First-principles data

We ran r2SCAN+rVV10 on Sb(SH)S [Pnma] and found that its magnetic moment is 0.00 μB per atom. We ran r²SCAN on Ba2OBr2 [Ibam] and found that its magnetic moment is 0.00 μB per atom.